| Formula | Symmetry | Case | Method | Remark | net reaction energy per atom removed [eV] |
|---|---|---|---|---|---|
| fluorinated anatase TiO2 (101) slab with 10.3 F atoms per square nanometre | - | reaction Ti* + 4 F* + Al(CH3)3(g) → Ti vacancy + TiF3(CH3)(g) + AlF(CH3)2(g) at a top Ti atom (originally bonded to 4 O and 2 F), 1.16 nm^2 surface supercell | rev-vdW-DF2//r2SCAN+rVV10 | r2SCAN+rVV10 missed its lab check on which materials etch | 2.82 |
| α-AlF3(11-20) | - | reaction Al* + 3 F* + PMe3(g) → Al vacancy + AlF3(PMe3)(g) at a top Al atom (originally bonded to 5 F), 1.39 nm² cell | rev-vdW-DF2//r2SCAN+rVV10 | not checked against measurements | 2.02 |
| HfF4 (100) | - | reaction Hf* + 4 F* + HBr(g) → Hf vacancy + HfF3Br(g) + HF(g) at a top Hf atom (originally bonded to 6 F), 1.52 nm^2 surface supercell | HSE06-D3(BJ)//r2SCAN+rVV10 | r2SCAN+rVV10 missed its lab check on which materials etch | 3.33 |
| clean In2O3(111) surface of the bixbyite phase | - | reaction In* + 3 H(Me2amd)(g) → In vacancy holding 3 H + In(Me2amd)3(g) (Me2amd = N,N'-dimethylacetamidinate) at a top In atom (originally bonded to 5 O), 1.78 nm^2 surface supercell | HSE06-D3(BJ)//r2SCAN+rVV10 | r2SCAN+rVV10 missed its lab check on which materials etch | -0.05 |
| F-terminated m-ZrO2(-111) (18.0 F nm⁻²) | - | reaction Zr* + 4 F* + 3 HBr(g) → Zr vacancy + ZrFBr3(g) + 3 HF(g) at a top Zr atom (originally bonded to already come out onto the surface, 6.4 Å from its site, and has 6 F), surface: rebuilt, cell area: 1.33 nm² | rev-vdW-DF2//r2SCAN+rVV10 | r2SCAN+rVV10 missed its lab check on which materials etch; the surface has many rebuilt forms, and lower ones may exist; the surface is metastable, as it has a lower form | 2.67 |
| fluorinated β-Ga2O3(010), with 11.6 F per nm² | - | reaction Ga* + 3 F* + 2 pyridine(g) → Ga vacancy + GaF3(py)2(g) (py = pyridine) at a top Ga atom (originally bonded to 3 F and 2 O), 1.37 nm² cell | rev-vdW-DF2//r2SCAN+rVV10 | not checked against measurements; the surface is metastable, as it has a lower form | 1.52 |
| β-ZrF4(100) plus one ZrF4 formula unit | - | reaction Zr* + 4 F* + CH4(g) → ZrF3(CH3)(g) + HF(g) at the added Zr atom (originally bonded to 6 F), 1.54 nm^2 surface supercell | ωB97M-V//r2SCAN+rVV10 | r2SCAN+rVV10 missed its lab check on which materials etch | 4.37 |
| InF3 (01-12) | - | reaction In* + 3 F* + CO(g) → In vacancy + InF3(CO)(g) at a top In atom (originally bonded to 6 F), 1.17 nm^2 surface supercell | rev-vdW-DF2//r2SCAN+rVV10 | not checked against measurements | 3.85 |
| amorphous Al2O3 with 7.2 F per nm² | - | reaction Al* + 3 F* + 2 H(Me2amd)(g) → Al vacancy + AlF(Me2amd)2(g) + 2 HF(g) (Me2amd = N,N'-dimethylacetamidinate) at a top Al atom (originally bonded to 2 O and 2 F), 1.11 nm² cell | RPBE//r2SCAN+rVV10 | r2SCAN+rVV10 missed its lab check on which materials etch; one patch of a glass that a learned potential made; the surface is metastable, as it has a lower form | 2.28 |
| MgCl2 bulk | R-3m | etch reaction MgCl2(s) + 2 PEt3(g) → MgCl2(PEt3)2(g) | HSE06-D3(BJ)//r2SCAN+rVV10 | only r2SCAN+rVV10 has a lab check's verdict | 0.28 |
| amorphous HfO2 with 6.7 F per nm² | - | reaction Hf* + 4 F* + 3 C2H6(g) → Hf vacancy + HfF(C2H5)3(g) + 3 HF(g) at a top Hf atom (originally bonded to 5 F and 1 O), 1.19 nm² cell | HSE06-D3(BJ)//r2SCAN+rVV10 | r2SCAN+rVV10 missed its lab check on which materials etch; one patch of a glass that a learned potential made; the surface is metastable, as it has a lower form | 11.12 |
| ZrF4 bulk | C2/c | etch reaction ZrF4(s) + 2 PMe3(g) → ZrF4(PMe3)2(g) | RPBE//r2SCAN+rVV10 | only r2SCAN+rVV10 has a lab check's verdict | -0.28 |
| LaF3 (0001) | - | reaction La* + 3 F* + C2H6(g) → La vacancy + LaF2(C2H5)(g) + HF(g) at a top La atom (originally bonded to 9 F), 1.33 nm^2 surface supercell | rev-vdW-DF2//r2SCAN+rVV10 | r2SCAN+rVV10 missed its lab check on which materials etch | 8.07 |
| a-AlOF | - | reaction Al* + 3 F* + 2 HCl(g) → Al vacancy + AlFCl2(g) + 2 HF(g) at a top Al atom (originally bonded to 4 F and 2 O), surface: rebuilt, cell area: 1.39 nm² | r2SCAN+rVV10 | this method missed its lab check on which materials etch; one site of one small amorphous model | 6.02 |
| δ-ZnCl2(100) | - | reaction Zn* + 2 Cl* + 2 Hacac(g) → Zn vacancy + Zn(acac)2(g) + 2 HCl(g) at a top Zn atom (originally bonded to 4 Cl), 1.82 nm² cell | ωB97M-V//r2SCAN+rVV10 | r2SCAN+rVV10 missed its lab check on which materials etch | 2.71 |
| La2O3 bulk | P-3m1 | etch reaction 1/2 La2O3(s) + 3 HCl(g) + 2 PMe3(g) → LaCl3(PMe3)2(g) + 1.5 H2O(g) | RPBE//r2SCAN+rVV10 | only r2SCAN+rVV10 has a lab check's verdict; the last uptake includes an O atom's return to its site | -1.99 |